{"compound": "4H-SiC", "space_group": "P63mc", "system": "P on C's site next to Ti on Si's site, 4H polytype, charge 0, spin 1/2, on the quasi-cubic site of C and the quasi-cubic site of Si, about Cs symmetry, nucleus: C with 3 Si at 1.83 to 1.86 Å and 1 Ti at 1.97 Å, 1.97 Å from the atom with the most spin", "method": "PBEsol on HSE06 geometries", "remark": "not fully relaxed", "carbon-13 contact hyperfine coupling [MHz]": -6.86, "b(¹³C) (where A∥ = a + 2b) [MHz]": 0.59, "Voronoi atomic spin population ρ [electrons]": -0.002}
{"compound": "diamond (C)", "system": "substitutional Zn atom, charge 0, spin 1, about C2v symmetry, nucleus: C with 4 C at 1.50 to 1.56 Å, 1.5 Å from the atom with the most spin, mean of 2 alike", "method": "DD-PBE0 on HSE06 geometries", "carbon-13 contact hyperfine coupling [MHz]": -5.61, "b(¹³C) (where A∥ = a + 2b) [MHz]": 1.32, "Voronoi atomic spin population ρ [electrons]": 0.013}